Relaxed structures from a DFT study of these cases:
- Mg on Ga's site with added H near the interface of pseudomorphic Al0.25Ga0.75N on GaN(0001)
- Mg on Ga's site near the interface of pseudomorphic Al0.25Ga0.75N on GaN(0001)

They can include metastable forms and reference structures, such as a clean host or a free molecule. Learned potentials proposed many of the starting structures, and made any amorphous part.

A periodic cell (Al20Ga139HMgN160), relaxed in r2SCAN:
321
Lattice="12.7344 0 0 0 11.0283 0 0 0 25.7721" pbc="T T T"
N 0.001 1.834 0.715
N 3.18 1.832 0.67
N 6.365 1.835 0.711
N 9.55 1.834 0.666
N 1.589 4.587 0.712
N 4.775 4.588 0.711
N 7.956 4.59 0.709
N 11.144 4.588 0.711
N 6.367 7.348 0.663
N 9.549 7.35 0.708
N 12.733 7.349 0.665
N 3.183 7.35 0.711
N 1.592 10.105 0.714
N 4.772 10.105 0.713
N 7.96 10.105 0.708
N 11.141 10.105 0.713
Ga 1.596 0.915 1.344
Ga 4.768 0.919 1.338
Ga 7.963 0.918 1.335
Ga 11.137 0.919 1.338
Ga 3.182 3.664 1.339
Ga 6.367 3.672 1.346
Ga 9.549 3.666 1.335
Ga 1.585 6.43 1.331
Ga 4.781 6.431 1.332
Ga 7.953 6.432 1.334
Ga 11.145 6.431 1.332
Ga -0.001 9.18 1.338
Ga 3.182 9.186 1.35
Ga 6.367 9.18 1.332
Ga 9.549 9.186 1.344
Ga -0.001 3.67 1.351
N 1.592 0.908 3.307
N 4.77 0.918 3.295
N 7.96 0.915 3.29
N 11.142 0.918 3.295
N 3.182 3.664 3.298
N 6.368 3.67 3.297
N 9.547 3.668 3.29
N 12.733 3.666 3.305
N 1.589 6.424 3.283
N 4.78 6.426 3.286
N 7.956 6.429 3.289
N 11.139 6.426 3.286
N -0.001 9.181 3.296
N 3.182 9.183 3.303
N 6.367 9.182 3.286
N 9.548 9.184 3.293
Ga 0 1.829 3.94
Ga 3.182 1.83 3.943
Ga 6.367 1.832 3.929
Ga 9.548 1.833 3.932
Ga 1.591 4.59 3.929
Ga 4.777 4.589 3.925
Ga 7.959 4.592 3.928
Ga 11.137 4.589 3.925
Ga 3.184 7.338 3.92
Ga 6.367 7.348 3.93
Ga 9.549 7.347 3.927
Ga 12.732 7.338 3.923
Ga 1.59 10.094 3.942
Ga 4.78 10.105 3.923
Ga 7.957 10.104 3.927
Ga 11.137 10.105 3.923
N 0.01 1.825 5.912
N 3.172 1.825 5.913
N 6.367 1.833 5.884
N 9.549 1.834 5.886
N 1.591 4.589 5.884
N 4.779 4.584 5.879
N 7.958 4.592 5.884
N 11.136 4.584 5.879
N 3.187 7.326 5.866
N 6.368 7.349 5.883
N 9.548 7.349 5.881
N 12.729 7.326 5.868
N 1.59 10.079 5.915
N 4.786 10.11 5.87
N 7.957 10.106 5.879
N 11.13 10.11 5.87
Ga 1.591 0.88 6.509
Ga 4.781 0.909 6.524
Ga 7.957 0.912 6.52
Ga 11.135 0.909 6.524
Ga 3.184 3.681 6.519
Ga 6.369 3.67 6.523
Ga 9.546 3.67 6.523
Ga 12.731 3.681 6.519
Ga 1.591 6.431 6.519
Ga 4.781 6.422 6.517
Ga 7.958 6.43 6.522
Ga 11.134 6.422 6.517
Ga 3.219 9.157 6.516
Ga 6.37 9.188 6.524
Ga 9.545 9.188 6.524
Ga 12.696 9.158 6.516
N 3.308 9.111 8.426
N 12.606 9.111 8.424
N 4.781 0.922 8.479
N 7.957 0.915 8.474
N 11.135 0.922 8.479
N 1.59 1.078 8.522
N 3.198 3.726 8.472
N 6.374 3.667 8.48
N 9.541 3.667 8.478
N 12.717 3.725 8.474
N 1.591 6.445 8.475
N 4.808 6.413 8.469
N 7.958 6.43 8.476
N 11.107 6.412 8.469
N 6.387 9.195 8.476
N 9.528 9.195 8.478
Ga 6.379 1.833 9.12
Ga 9.536 1.834 9.117
Ga 3.269 1.931 9.126
Ga 12.647 1.929 9.129
Ga 1.592 4.617 9.12
Ga 4.802 4.607 9.121
Ga 7.959 4.597 9.117
Ga 11.112 4.607 9.121
Ga 3.224 7.324 9.104
Ga 12.691 7.325 9.102
Ga 6.375 7.361 9.11
Ga 9.541 7.36 9.112
Mg 1.589 9.794 9.075
Ga 4.785 10.097 9.113
Ga 7.956 10.111 9.121
Ga 11.132 10.097 9.113
H 1.594 0.541 9.391
N 6.368 1.841 11.074
N 9.548 1.844 11.069
N 3.187 1.854 11.069
N 12.729 1.851 11.074
N 1.593 4.605 11.074
N 4.776 4.604 11.076
N 7.96 4.602 11.073
N 11.135 4.604 11.076
N 3.185 7.357 11.067
N 6.367 7.359 11.066
N 9.548 7.356 11.071
N 12.73 7.36 11.062
N 1.588 10.138 11.091
N 4.781 10.118 11.072
N 7.955 10.117 11.077
N 11.139 10.118 11.072
Ga 1.592 0.924 11.736
Ga 4.775 0.923 11.714
Ga 7.959 0.923 11.717
Ga 11.137 0.923 11.714
Ga 3.184 3.689 11.721
Ga 6.368 3.681 11.705
Ga 9.547 3.679 11.716
Ga 12.732 3.691 11.71
Ga 1.589 6.448 11.707
Ga 4.777 6.445 11.714
Ga 7.956 6.441 11.711
Ga 11.142 6.445 11.714
Ga 0.008 9.208 11.707
Ga 3.173 9.21 11.696
Ga 6.365 9.195 11.713
Ga 9.55 9.196 11.702
N 4.742 0.943 13.674
N 7.989 0.942 13.675
N 11.111 0.943 13.674
N 1.621 0.952 13.686
N 3.183 3.649 13.677
N 9.549 3.645 13.674
N 6.366 3.681 13.651
N 12.732 3.685 13.653
N 1.559 6.459 13.669
N 4.806 6.457 13.673
N 7.927 6.456 13.672
N 11.171 6.457 13.673
N 3.185 9.195 13.651
N 6.366 9.16 13.674
N 9.549 9.196 13.65
N 12.73 9.16 13.675
Al 3.185 1.847 14.283
Ga 6.366 1.843 14.291
Al 9.55 1.843 14.278
Ga 12.73 1.848 14.295
Ga 1.59 4.605 14.291
Ga 4.776 4.603 14.291
Ga 7.957 4.601 14.29
Ga 11.14 4.603 14.291
Ga 3.183 7.36 14.287
Al 6.367 7.358 14.277
Ga 9.549 7.359 14.289
Al 12.733 7.36 14.275
Ga 1.591 10.113 14.284
Ga 4.774 10.113 14.29
Ga 7.958 10.114 14.29
Ga 11.141 10.113 14.29
N 3.184 1.844 16.175
N 9.55 1.842 16.172
N 6.366 1.878 16.247
N 12.732 1.879 16.249
N 1.56 4.582 16.247
N 4.806 4.582 16.247
N 7.927 4.581 16.246
N 11.172 4.582 16.247
N -0.001 7.356 16.17
N 3.183 7.392 16.245
N 6.367 7.356 16.171
N 9.55 7.392 16.246
N 1.622 10.096 16.244
N 4.744 10.096 16.247
N 7.989 10.095 16.246
N 11.11 10.096 16.247
Ga 1.597 0.926 16.849
Al 6.366 3.68 16.846
Al 12.733 3.681 16.847
Ga 4.78 6.441 16.85
Ga 11.148 6.441 16.85
Ga -0.001 9.188 16.848
Al 3.182 9.194 16.844
Ga 6.366 9.187 16.85
Al 9.55 9.194 16.846
Ga 4.769 0.926 16.852
Ga 7.964 0.926 16.85
Ga 11.135 0.926 16.851
Ga 3.183 3.674 16.852
Ga 9.549 3.673 16.851
Ga 1.585 6.442 16.85
Ga 7.952 6.441 16.85
N -0.001 3.679 18.738
N 6.366 3.678 18.738
N 3.182 9.193 18.736
N 9.549 9.192 18.737
N 1.624 0.94 18.806
N 4.741 0.94 18.808
N 7.991 0.94 18.807
N 11.108 0.94 18.808
N 3.182 3.641 18.808
N 9.55 3.64 18.807
N 1.558 6.455 18.807
N 4.807 6.455 18.807
N 7.925 6.454 18.807
N 11.175 6.455 18.807
N -0.001 9.154 18.806
N 6.366 9.154 18.807
Ga -0.001 1.847 19.411
Al 3.182 1.84 19.41
Ga 6.366 1.847 19.412
Al 9.55 1.84 19.41
Ga 1.585 4.594 19.412
Ga 4.78 4.594 19.411
Ga 7.952 4.594 19.411
Ga 11.147 4.594 19.411
Al -0.001 7.354 19.41
Ga 3.182 7.361 19.411
Al 6.366 7.354 19.41
Ga 9.55 7.361 19.411
Ga 1.596 10.108 19.41
Ga 4.768 10.108 19.411
Ga 7.963 10.108 19.411
Ga 11.136 10.108 19.411
N 3.182 1.838 21.299
N 9.55 1.838 21.299
N -0.001 7.352 21.299
N 6.366 7.352 21.298
N -0.001 1.876 21.369
N 6.366 1.876 21.369
N 1.558 4.576 21.369
N 4.807 4.576 21.369
N 7.925 4.576 21.368
N 11.175 4.576 21.369
N 3.182 7.39 21.369
N 9.55 7.39 21.368
N 1.624 10.09 21.369
N 4.741 10.09 21.369
N 7.991 10.09 21.369
N 11.109 10.09 21.369
Ga 1.597 0.922 21.973
Ga 4.767 0.923 21.973
Ga 7.964 0.923 21.972
Ga 11.135 0.923 21.973
Al -0.001 3.675 21.974
Ga 3.182 3.668 21.973
Al 6.366 3.676 21.973
Ga 9.55 3.668 21.972
Ga 1.584 6.437 21.973
Ga 4.78 6.437 21.972
Ga 7.951 6.437 21.971
Ga 11.148 6.437 21.972
Ga -0.001 9.183 21.973
Al 3.182 9.19 21.973
Ga 6.365 9.183 21.972
Al 9.55 9.19 21.973
N 1.625 0.937 23.93
N 4.739 0.937 23.93
N 7.993 0.938 23.928
N 11.107 0.937 23.93
N 3.182 3.632 23.929
N 9.55 3.634 23.928
N -0.001 3.673 23.866
N 6.366 3.674 23.866
N 1.556 6.45 23.93
N 4.809 6.451 23.928
N 7.923 6.451 23.927
N 11.177 6.451 23.928
N -0.001 9.148 23.929
N 6.365 9.148 23.928
N 3.182 9.189 23.866
N 9.55 9.189 23.865
Ga 0 1.839 24.533
Al 3.182 1.835 24.542
Ga 6.366 1.84 24.531
Al 9.55 1.836 24.54
Ga 1.587 4.589 24.532
Ga 4.777 4.59 24.531
Ga 7.954 4.591 24.53
Ga 11.146 4.59 24.531
Al 6.366 7.35 24.538
Al -0.001 7.35 24.539
Ga 3.183 7.355 24.53
Ga 9.549 7.354 24.529
Ga 1.594 10.105 24.533
Ga 4.77 10.105 24.532
Ga 7.962 10.105 24.529
Ga 11.138 10.105 24.532

A periodic cell (Al20Ga139HMgN160), relaxed in r2SCAN:
321
Lattice="12.7344 0 0 0 11.0283 0 0 0 25.7721" pbc="T T T"
N 0 1.834 0.708
N 3.183 1.833 0.663
N 6.367 1.836 0.709
N 9.55 1.833 0.664
N 1.59 4.589 0.708
N 4.777 4.589 0.708
N 7.956 4.59 0.709
N 11.143 4.59 0.709
N -0.001 7.348 0.665
N 6.367 7.348 0.663
N 9.55 7.35 0.71
N 3.183 7.35 0.709
N 1.592 10.104 0.709
N 4.773 10.104 0.709
N 7.96 10.105 0.709
N 11.141 10.104 0.71
Ga 1.596 0.916 1.339
Ga 4.77 0.917 1.335
Ga 7.963 0.918 1.337
Ga 11.136 0.917 1.336
Ga 0 3.67 1.344
Ga 3.184 3.665 1.334
Ga 6.366 3.671 1.348
Ga 9.549 3.665 1.335
Ga 1.586 6.431 1.334
Ga 4.781 6.431 1.334
Ga 7.952 6.432 1.335
Ga 11.147 6.432 1.335
Ga 0.001 9.18 1.339
Ga 3.182 9.187 1.349
Ga 6.366 9.18 1.336
Ga 9.55 9.187 1.347
N 1.593 0.911 3.291
N 4.774 0.913 3.286
N 7.959 0.913 3.29
N 11.138 0.913 3.287
N -0.001 3.667 3.29
N 3.185 3.665 3.285
N 6.367 3.669 3.297
N 9.547 3.665 3.288
N 1.59 6.424 3.286
N 4.779 6.426 3.285
N 7.954 6.427 3.289
N 11.141 6.426 3.288
N 0 9.181 3.292
N 3.181 9.185 3.296
N 6.367 9.181 3.288
N 9.549 9.185 3.295
Ga 3.184 1.829 3.93
Ga 6.365 1.829 3.929
Ga 9.55 1.829 3.932
Ga 12.733 1.828 3.927
Ga 1.593 4.582 3.92
Ga 4.774 4.589 3.926
Ga 7.958 4.589 3.927
Ga 11.141 4.583 3.918
Ga 0 7.343 3.928
Ga 3.186 7.345 3.92
Ga 6.365 7.346 3.932
Ga 9.546 7.347 3.922
Ga 1.591 10.102 3.945
Ga 4.775 10.103 3.928
Ga 7.956 10.103 3.929
Ga 11.142 10.103 3.928
N 3.19 1.828 5.876
N 6.367 1.83 5.883
N 9.548 1.827 5.886
N 12.727 1.83 5.875
N 1.594 4.572 5.872
N 4.778 4.587 5.879
N 7.959 4.588 5.883
N 11.138 4.576 5.87
N 3.191 7.338 5.866
N 6.366 7.346 5.885
N 9.542 7.349 5.875
N 12.733 7.329 5.878
N 1.589 10.099 5.897
N 4.779 10.103 5.875
N 7.957 10.102 5.882
N 11.137 10.102 5.878
Ga 1.591 0.922 6.536
Ga 4.774 0.907 6.52
Ga 7.955 0.909 6.519
Ga 11.144 0.909 6.52
Ga 3.189 3.662 6.516
Ga 6.366 3.667 6.519
Ga 9.547 3.664 6.515
Ga 12.732 3.664 6.516
Ga 1.608 6.411 6.486
Ga 4.775 6.424 6.52
Ga 7.955 6.427 6.517
Ga 11.126 6.412 6.486
Ga 3.192 9.175 6.536
Ga 6.364 9.186 6.523
Ga 9.549 9.187 6.52
Ga 12.724 9.175 6.53
N 1.615 6.397 8.439
N 11.094 6.387 8.44
N 4.779 0.907 8.476
N 7.955 0.912 8.477
N 11.141 0.906 8.482
N 1.589 0.995 8.454
N 3.204 3.676 8.47
N 6.373 3.663 8.478
N 9.542 3.66 8.473
N 12.721 3.684 8.476
N 4.79 6.411 8.475
N 7.956 6.426 8.475
N 3.251 9.137 8.456
N 12.656 9.108 8.46
N 6.38 9.186 8.478
N 9.534 9.188 8.482
Ga 12.713 7.273 8.945
Ga 0.011 1.836 9.098
Ga 3.176 1.831 9.09
Ga 6.362 1.826 9.109
Ga 9.547 1.826 9.099
Ga 1.604 4.572 9.092
Ga 4.784 4.587 9.108
Ga 7.958 4.589 9.105
Ga 11.128 4.576 9.104
Ga 3.197 7.347 9.09
Ga 6.365 7.351 9.102
Ga 9.543 7.351 9.095
Mg 1.582 10.098 9.088
Ga 4.768 10.087 9.102
Ga 7.952 10.107 9.112
Ga 11.149 10.083 9.091
H 0.456 8.116 10.888
N 0.06 7.178 10.955
N 3.2 1.833 11.06
N 6.364 1.838 11.072
N 12.727 1.841 11.076
N 9.528 1.866 11.061
N 1.616 4.549 11.06
N 4.782 4.598 11.072
N 7.961 4.609 11.068
N 11.147 4.618 11.071
N 3.185 7.344 11.069
N 6.372 7.359 11.063
N 9.556 7.368 11.064
N 4.764 10.103 11.076
N 7.947 10.12 11.076
N 11.102 10.152 11.079
N 1.57 10.118 11.161
Ga 4.777 0.909 11.706
Ga 7.95 0.928 11.711
Ga 1.614 0.953 11.71
Ga 11.105 0.988 11.707
Ga 0.003 3.679 11.694
Ga 3.209 3.655 11.706
Ga 6.371 3.678 11.695
Ga 9.546 3.698 11.707
Ga 1.667 6.349 11.717
Ga 4.787 6.437 11.704
Ga 7.955 6.443 11.704
Ga 11.12 6.448 11.709
Ga 3.168 9.188 11.715
Ga 6.355 9.193 11.707
Ga 9.526 9.201 11.709
Ga 12.684 9.591 11.914
N 0 3.687 13.646
N 6.371 3.682 13.646
N 4.744 0.94 13.674
N 7.99 0.946 13.674
N 11.107 0.949 13.676
N 1.623 0.955 13.686
N 3.188 3.647 13.672
N 9.553 3.654 13.669
N 1.563 6.455 13.665
N 4.81 6.456 13.669
N 7.933 6.46 13.668
N 11.181 6.471 13.658
N 3.186 9.19 13.67
N 6.366 9.159 13.672
N 9.544 9.2 13.656
N 12.715 9.187 13.748
Al 3.19 1.848 14.283
Ga 6.365 1.845 14.288
Ga 0 1.852 14.296
Al 9.544 1.854 14.28
Ga 1.595 4.594 14.293
Ga 4.78 4.601 14.287
Ga 7.958 4.604 14.287
Ga 11.146 4.606 14.284
Al 0.005 7.355 14.278
Ga 3.191 7.354 14.296
Al 6.369 7.359 14.274
Ga 9.549 7.362 14.292
Ga 1.625 10.135 14.324
Ga 4.779 10.114 14.294
Ga 7.948 10.119 14.292
Ga 11.096 10.138 14.345
N 3.186 1.845 16.175
N 9.55 1.848 16.172
N 6.367 1.88 16.245
N 1.562 4.583 16.246
N 4.808 4.583 16.244
N 7.928 4.585 16.242
N 11.175 4.588 16.24
N 0.003 7.36 16.168
N 3.184 7.391 16.25
N 6.369 7.358 16.169
N 9.553 7.396 16.245
N 7.988 10.098 16.248
N 12.732 1.882 16.25
N 1.626 10.101 16.266
N 4.745 10.097 16.25
N 11.103 10.104 16.276
Al -0.001 3.685 16.848
Al 6.368 3.682 16.845
Ga 1.599 0.936 16.86
Ga 4.771 0.928 16.854
Ga 7.964 0.93 16.853
Ga 11.133 0.94 16.866
Ga 3.187 3.676 16.853
Ga 9.55 3.68 16.85
Ga 1.588 6.441 16.855
Ga 4.784 6.441 16.852
Ga 7.952 6.442 16.851
Ga 11.15 6.445 16.853
Ga 0 9.189 16.859
Al 3.188 9.194 16.855
Ga 6.366 9.188 16.854
Al 9.542 9.195 16.86
N -0.001 3.682 18.737
N 6.367 3.68 18.735
N 3.184 9.193 18.742
N 9.547 9.193 18.745
N 1.624 0.944 18.812
N 4.743 0.942 18.808
N 7.992 0.943 18.807
N 11.109 0.945 18.815
N 3.184 3.643 18.807
N 9.551 3.643 18.805
N 1.558 6.456 18.807
N 4.809 6.456 18.806
N 7.926 6.456 18.805
N 11.176 6.457 18.806
N -0.001 9.156 18.81
N 6.367 9.155 18.808
Al 3.185 1.843 19.413
Ga 6.367 1.849 19.413
Al 9.549 1.844 19.415
Ga 0 1.851 19.418
Ga 1.586 4.596 19.414
Ga 4.782 4.595 19.413
Ga 7.953 4.596 19.412
Ga 11.148 4.596 19.414
Al 0 7.356 19.414
Ga 3.185 7.361 19.415
Al 6.367 7.356 19.412
Ga 9.55 7.361 19.416
Ga 1.598 10.11 19.415
Ga 4.77 10.11 19.415
Ga 7.962 10.111 19.417
Ga 11.135 10.11 19.416
N 3.184 1.84 21.299
N 9.55 1.84 21.3
N 0 7.353 21.299
N 6.367 7.353 21.298
N 0 1.878 21.37
N 6.367 1.878 21.368
N 1.558 4.577 21.368
N 4.809 4.577 21.367
N 7.926 4.577 21.367
N 11.175 4.578 21.368
N 3.184 7.391 21.369
N 9.551 7.391 21.369
N 1.624 10.092 21.369
N 4.742 10.091 21.369
N 7.991 10.092 21.37
N 11.109 10.092 21.369
Ga 1.599 0.924 21.975
Ga 4.769 0.924 21.975
Ga 7.965 0.924 21.975
Ga 11.135 0.924 21.975
Al -0.001 3.678 21.976
Ga 3.184 3.67 21.974
Al 6.367 3.677 21.974
Ga 9.55 3.67 21.975
Ga 1.585 6.438 21.975
Ga 4.782 6.438 21.974
Ga 7.952 6.438 21.975
Ga 11.149 6.438 21.976
Ga 0 9.184 21.975
Al 3.183 9.191 21.975
Ga 6.367 9.183 21.975
Al 9.55 9.191 21.976
N 1.626 0.937 23.927
N 4.74 0.938 23.928
N 7.993 0.938 23.928
N 11.107 0.937 23.928
N 3.183 3.634 23.927
N 9.55 3.634 23.928
N -0.001 3.675 23.865
N 6.367 3.675 23.863
N 1.556 6.452 23.928
N 4.81 6.452 23.927
N 7.924 6.452 23.927
N 11.177 6.452 23.928
N -0.001 9.148 23.928
N 6.367 9.148 23.928
N 3.183 9.189 23.864
N 9.55 9.189 23.865
Ga 0 1.84 24.532
Al 3.183 1.836 24.541
Ga 6.367 1.841 24.532
Al 9.55 1.836 24.541
Ga 1.588 4.591 24.531
Ga 4.779 4.591 24.531
Ga 7.954 4.591 24.532
Ga 11.146 4.591 24.532
Al 0 7.351 24.542
Ga 3.183 7.355 24.532
Al 6.367 7.35 24.54
Ga 9.55 7.355 24.533
Ga 1.595 10.105 24.533
Ga 4.771 10.105 24.532
Ga 7.962 10.106 24.532
Ga 11.139 10.105 24.533

A periodic cell (Al20Ga139HMgN160), relaxed in r2SCAN:
321
Lattice="12.7344 0 0 0 11.0283 0 0 0 25.7721" pbc="T T T"
N 0.003 1.839 0.705
N 3.187 1.837 0.661
N 6.37 1.841 0.709
N 9.551 1.837 0.661
N 1.594 4.595 0.711
N 4.782 4.593 0.707
N 7.957 4.594 0.708
N 11.145 4.595 0.713
N 0.002 7.352 0.67
N 3.185 7.353 0.712
N 6.37 7.354 0.661
N 9.553 7.353 0.713
N 1.594 10.108 0.712
N 4.778 10.109 0.707
N 7.961 10.11 0.707
N 11.145 10.108 0.713
Ga 1.6 0.924 1.331
Ga 4.774 0.922 1.333
Ga 7.965 0.922 1.334
Ga 11.139 0.925 1.328
Ga 0.003 3.673 1.337
Ga 3.19 3.668 1.329
Ga 6.369 3.675 1.347
Ga 9.549 3.668 1.329
Ga 1.589 6.436 1.336
Ga 4.786 6.434 1.329
Ga 7.952 6.434 1.33
Ga 11.15 6.437 1.337
Ga 0.003 9.184 1.34
Ga 3.188 9.193 1.341
Ga 6.369 9.184 1.333
Ga 9.55 9.192 1.338
N 1.597 0.923 3.283
N 4.778 0.92 3.284
N 7.961 0.919 3.289
N 11.14 0.925 3.28
N 0.002 3.67 3.285
N 3.192 3.671 3.281
N 6.369 3.674 3.297
N 9.545 3.669 3.283
N 1.591 6.432 3.299
N 4.785 6.43 3.281
N 7.953 6.43 3.284
N 11.145 6.433 3.302
N 0.003 9.186 3.303
N 3.19 9.193 3.288
N 6.37 9.186 3.286
N 9.546 9.193 3.286
Ga 0.002 1.832 3.924
Ga 3.191 1.837 3.929
Ga 6.368 1.836 3.93
Ga 9.549 1.835 3.93
Ga 1.598 4.578 3.908
Ga 4.778 4.594 3.928
Ga 7.959 4.594 3.928
Ga 11.141 4.578 3.905
Ga 0.003 7.349 3.936
Ga 3.199 7.356 3.907
Ga 6.368 7.353 3.93
Ga 9.538 7.357 3.907
Ga 1.605 10.117 3.923
Ga 4.782 10.112 3.927
Ga 7.956 10.111 3.928
Ga 11.134 10.117 3.908
N 3.198 1.838 5.874
N 6.37 1.837 5.884
N 9.546 1.833 5.884
N 12.73 1.836 5.872
N 1.6 4.563 5.861
N 4.78 4.595 5.882
N 7.96 4.596 5.884
N 11.135 4.562 5.857
N 0 7.338 5.937
N 3.21 7.353 5.852
N 6.368 7.355 5.883
N 9.526 7.362 5.861
N 1.613 10.124 5.872
N 4.786 10.112 5.873
N 7.958 10.109 5.881
N 11.121 10.126 5.854
Ga 1.665 6.39 6.437
Ga 11.07 6.386 6.432
Ga 1.601 0.941 6.54
Ga 4.779 0.914 6.526
Ga 7.956 0.915 6.526
Ga 11.141 0.927 6.525
Ga 0.001 3.665 6.52
Ga 3.199 3.663 6.527
Ga 6.368 3.672 6.525
Ga 9.54 3.662 6.523
Ga 4.787 6.43 6.527
Ga 7.947 6.432 6.524
Ga 3.202 9.188 6.536
Ga 6.367 9.194 6.528
Ga 9.547 9.197 6.522
Ga 12.73 9.264 6.46
N 1.626 6.409 8.422
N 11.086 6.391 8.417
Ga 12.716 7.327 8.437
N 12.665 9.175 8.403
N 4.779 0.919 8.479
N 7.961 0.917 8.48
N 11.146 0.914 8.48
N 1.593 1.004 8.452
N 3.196 3.693 8.479
N 6.373 3.671 8.481
N 9.549 3.668 8.478
N 12.725 3.695 8.476
N 4.788 6.42 8.479
N 7.961 6.43 8.478
N 3.255 9.147 8.45
N 6.385 9.192 8.479
N 9.542 9.19 8.479
Ga 0.017 1.84 9.111
Ga 3.175 1.841 9.108
Ga 6.366 1.831 9.118
Ga 9.554 1.829 9.116
Ga 1.595 4.586 9.114
Ga 4.784 4.595 9.12
Ga 7.96 4.592 9.118
Ga 11.136 4.581 9.119
Ga 3.204 7.367 9.109
Ga 6.367 7.357 9.113
Ga 9.542 7.36 9.114
Mg 1.597 10.111 9.116
Ga 4.774 10.097 9.111
Ga 7.958 10.112 9.121
Ga 11.144 10.096 9.116
H 0.036 7.522 10.333
N 0.002 1.848 11.078
N 3.189 1.846 11.071
N 6.371 1.837 11.076
N 9.552 1.841 11.07
N 1.597 4.607 11.074
N 4.779 4.601 11.078
N 7.965 4.6 11.075
N 11.141 4.606 11.075
N 3.186 7.351 11.074
N 6.372 7.358 11.068
N 9.557 7.353 11.071
N 4.779 10.111 11.077
N 7.963 10.112 11.079
N 11.152 10.113 11.082
N 1.587 10.118 11.166
N 0.006 7.375 11.331
Ga 1.601 0.92 11.722
Ga 4.773 0.92 11.711
Ga 7.962 0.922 11.716
Ga 11.145 0.931 11.714
Ga 0.004 3.68 11.708
Ga 3.191 3.672 11.714
Ga 6.37 3.676 11.704
Ga 9.549 3.673 11.716
Ga 4.784 6.44 11.714
Ga 7.954 6.438 11.713
Ga 3.172 9.204 11.716
Ga 6.366 9.195 11.715
Ga 9.557 9.198 11.711
Ga 1.649 6.414 11.77
Ga 11.099 6.414 11.764
Ga 0.015 9.283 11.818
N 4.747 0.941 13.677
N 7.994 0.941 13.677
N 11.114 0.944 13.679
N 1.627 0.955 13.695
N 3.188 3.648 13.677
N 9.554 3.645 13.676
N 0.002 3.686 13.657
N 6.372 3.68 13.652
N 1.572 6.452 13.711
N 4.812 6.456 13.677
N 7.933 6.456 13.675
N 11.169 6.452 13.706
N 3.193 9.189 13.674
N 6.372 9.159 13.677
N 9.555 9.194 13.659
N 12.729 9.174 13.752
Ga 0.004 1.845 14.299
Al 3.189 1.846 14.285
Ga 6.369 1.841 14.291
Al 9.553 1.843 14.281
Ga 1.597 4.592 14.31
Ga 4.78 4.601 14.293
Ga 7.961 4.6 14.293
Ga 11.144 4.593 14.308
Al 0.003 7.358 14.306
Ga 3.197 7.36 14.314
Al 6.371 7.358 14.28
Ga 9.547 7.361 14.309
Ga 1.608 10.126 14.309
Ga 4.781 10.114 14.297
Ga 7.961 10.114 14.294
Ga 11.133 10.124 14.323
N 3.191 1.845 16.18
N 9.553 1.843 16.176
N 6.372 1.879 16.249
N 7.932 4.582 16.249
N 0.003 7.353 16.194
N 6.372 7.356 16.175
N 0.001 1.879 16.257
N 1.564 4.578 16.262
N 4.811 4.582 16.25
N 11.176 4.579 16.261
N 3.19 7.391 16.266
N 9.552 7.394 16.261
N 1.631 10.099 16.267
N 4.751 10.097 16.255
N 7.993 10.096 16.252
N 11.108 10.1 16.272
Al 6.371 3.68 16.849
Ga 1.603 0.93 16.858
Ga 4.774 0.927 16.855
Ga 7.968 0.927 16.854
Ga 11.138 0.932 16.863
Al 0.003 3.679 16.859
Ga 3.19 3.673 16.859
Ga 9.551 3.672 16.858
Ga 1.591 6.439 16.864
Ga 4.788 6.44 16.859
Ga 7.954 6.44 16.858
Ga 11.15 6.44 16.863
Ga 0.005 9.191 16.859
Al 3.19 9.196 16.857
Ga 6.371 9.187 16.856
Al 9.55 9.196 16.861
N 0.003 3.68 18.748
N 6.37 3.679 18.74
N 3.188 9.194 18.748
N 9.552 9.193 18.749
N 1.628 0.944 18.815
N 4.746 0.942 18.812
N 7.995 0.942 18.811
N 11.112 0.943 18.818
N 3.188 3.642 18.814
N 9.553 3.641 18.813
N 1.563 6.455 18.818
N 4.813 6.455 18.814
N 7.928 6.455 18.813
N 11.177 6.455 18.817
N 0.003 9.156 18.816
N 6.371 9.155 18.812
Ga 0.004 1.848 19.419
Al 3.188 1.842 19.415
Ga 6.371 1.848 19.413
Al 9.553 1.842 19.416
Ga 1.59 4.595 19.419
Ga 4.785 4.595 19.416
Ga 7.955 4.595 19.416
Ga 11.15 4.595 19.418
Al 0.003 7.356 19.416
Ga 3.188 7.362 19.417
Al 6.371 7.356 19.416
Ga 9.553 7.361 19.419
Ga 1.601 10.11 19.416
Ga 4.774 10.11 19.416
Ga 7.966 10.11 19.417
Ga 11.14 10.11 19.417
N 3.187 1.841 21.303
N 9.553 1.841 21.303
N 0.003 7.354 21.305
N 6.37 7.354 21.303
N 0.003 1.879 21.375
N 6.37 1.879 21.37
N 1.562 4.578 21.375
N 4.812 4.579 21.372
N 7.929 4.578 21.372
N 11.178 4.579 21.375
N 3.187 7.392 21.374
N 9.553 7.392 21.375
N 1.628 10.092 21.373
N 4.746 10.093 21.372
N 7.995 10.093 21.373
N 11.112 10.092 21.374
Ga 1.602 0.924 21.974
Ga 4.772 0.925 21.973
Ga 7.967 0.925 21.974
Ga 11.138 0.924 21.975
Al 0.003 3.679 21.977
Ga 3.187 3.671 21.974
Al 6.37 3.678 21.974
Ga 9.553 3.671 21.975
Ga 1.588 6.439 21.976
Ga 4.785 6.439 21.974
Ga 7.955 6.439 21.975
Ga 11.152 6.439 21.976
Ga 0.003 9.185 21.975
Al 3.186 9.193 21.976
Ga 6.37 9.185 21.974
Al 9.553 9.193 21.977
N 1.63 0.94 23.929
N 4.744 0.941 23.928
N 7.996 0.941 23.928
N 11.11 0.939 23.93
N 3.186 3.637 23.93
N 9.553 3.637 23.93
N 0.002 3.678 23.869
N 6.37 3.677 23.865
N 1.559 6.455 23.932
N 4.812 6.455 23.93
N 7.927 6.454 23.93
N 11.18 6.455 23.932
N 0.003 9.15 23.931
N 3.186 9.191 23.868
N 6.37 9.151 23.928
N 9.553 9.191 23.869
Ga 0.003 1.843 24.527
Al 3.187 1.839 24.538
Ga 6.37 1.844 24.53
Al 9.552 1.839 24.538
Ga 1.591 4.595 24.531
Ga 4.783 4.594 24.529
Ga 7.957 4.593 24.529
Ga 11.148 4.595 24.532
Al 0.003 7.354 24.542
Ga 3.186 7.357 24.532
Al 6.37 7.354 24.537
Ga 9.553 7.357 24.532
Ga 1.597 10.108 24.531
Ga 4.775 10.109 24.529
Ga 7.964 10.109 24.529
Ga 11.142 10.108 24.532
